Computed values

## ordered In$_{0.5}$Ga$_{0.5}$As$_{0.25}$Sb$_{0.75}$ (R$\bar{3}$m), -1.5% uniaxial deformation along [0001]
r2SCAN results
energy relative to the unstrained cell: 0.741 meV/atom
uniaxial stress, positive in tension: -0.613 GPa

## AuVTe$_2$ (R$\bar{3}$m), P = 15 GPa
rSCAN results
density of states within about 0.2 eV of the Fermi level: 0.397 states/eV per atom

## LaSF (P63/mmc)
HSE12 results
theoretical smallest direct gap: 3.147 eV
experiment: LaSF (tetragonal, PbFCl type, P4/nmm): optical gap = 3.0 eV (diffuse reflectance)

## BaAg$_2$SiS$_3$Se (P2$_1$)
PBEsol results
mean electron mass: 0.20 m_e

## Co3Ni5 (P4/mmm)
MACE-MPA-0 (machine-learned potential) results
volume: 11.0 Å³/atom

## BaSbAs2 (C2/m)
PET-MAD-S 1.6 (machine-learned potential) results
volume: 30.3 Å³/atom

## FeRuGa (Cm)
r2SCAN results
remark: not the ground state; doubtful: it includes the strain energy of another functional's geometry
energy relative to the Amm2 order: -53.27 meV/atom

## Zr2Te (Cmcm), -1.5% biaxial strain in the (010) plane
MACE-MPA-0 (machine-learned potential) results
volume: 21.6 Å³/atom

## VTi$_2$Si$_2$C$_5$ (P3m1)
AM05 results
density of states within about 0.2 eV of the Fermi level: 0.525 states/eV per atom
largest spin moment on one atom: 0.000 μB

## Bi$_2$Se$_2$S (R3m)
LDA results
energy of formation: -0.38 eV/atom

## TaPt$_6$Sn (P4/mmm), fixed TaPt$_6$Ga cell
HSE06 results
bulk modulus: 307 GPa

## Pb4CdS2Te3 (Cm), at 4 GPa
r2SCAN results
longest distance from Te to its first shell of neighbours: 3.862 Å
change in volume: -8.982 %

## Hf$_2$N$_2$Se (P6$_3$/mmc), under biaxial strain of +1.6% in the (0001) plane, other dimensions fixed
mBJ results
mean electron mass: 0.46 m_e

## NbIr$_2$Al$_5$ (I4/mmm)
revTPSS results
remark: doubtful: it includes the strain energy of another functional's geometry
energy of formation: -0.65 eV/atom

## PbMg$_7$S$_6$Se$_2$ (P3m1)
HSE06 results
theoretical band gap: 2.25 eV

## YRhC (P4$_2$/mmc)
PET-OMat-S (machine-learned potential) results
shear modulus (Hill average): 54.47 GPa
Young's modulus (Hill average): 143.9 GPa
elastic constant C11: 379.0 GPa
elastic constant C12: 61.97 GPa
elastic constant C13: 81.40 GPa
elastic constant C33: 133.5 GPa

## Al$_5$BP$_6$ (C2/m)
TM results
density of states within about 0.4 eV of the Fermi level: 0.190 states/eV per atom

## tetragonal CHN (I4mm), at 2 GPa
MS-PBEl results
remark: doubtful
hole mass (harmonic mean over directions): 2.381 m_e

## Ga3P2As (Immm), on the lattice of In3P2As
HSE06 results
density of states within about 0.2 eV of the Fermi level: 0.481 states/eV per atom

## C4N5O3 (P-1), at 4.5 GPa
r2SCAN+D3(BJ) results
volume: 9.9 Å³/atom

## BaFePtO$_6$ (P$\bar{3}$1c), FM
r2SCAN results
volume: 14.4 Å³/atom

## K$_5$AuO$_2$Se (P4/mmm)
WC results
remark: doubtful: it includes the strain energy of another functional's geometry
energy of formation: -1.08 eV/atom

## GaP5 (C2/c), at 6 GPa
HSE06+D3(BJ) results
density of states within about 0.4 eV of the Fermi level: 0.189 states/eV per atom

## cubic titanium trialuminide
RPA@PBEsol results
remark: doubtful: it includes the strain energy of another functional's geometry
energy of formation: -0.36 eV/atom
experiment: TiAl3 (I4/mmm): formation enthalpy = -35 kcal/mol (298 K)

## Ti$_2$Ru$_2$CoCuAl$_2$ (P$\bar{4}$m2)
HSE06 results
energy of formation: -0.68 eV/atom

## ordered Cd$_{0.2}$Hg$_{0.8}$Se (I$\bar{4}$)
Stillinger-Weber (force field) results
remark: without LO-TO splitting
top optical phonon: 232 cm-1

## BeMnO$_2$ (I$\bar{4}$2d)
PBEsol+U results
remark: not the ground state
net moment: 1.25 μB/atom

## CoPt$_{12}$Li$_3$ (P4/mmm)
MACE-MPA-0 (machine-learned potential) results
lowest optical phonon at the zone centre (negative if imaginary): 47.18 cm⁻¹

## Zn$_6$IrPt (P4/mmm)
r2SCAN results
volume: 13.8 Å³/atom

## Ti$_6$PtIn (Pm$\bar{3}$), P = 1.5 GPa
WC results
density of states within about 0.2 eV of the Fermi level: 1.229 states/eV per atom

## Nb$_3$Mo$_3$PbGe (R3)
r2SCAN+rVV10 results
volume: 16.9 Å³/atom

## PtTaF$_6$ (C2/m), -1.2% (100) biaxial strain
rev-vdW-DF2 results
theoretical band gap: 0.00 eV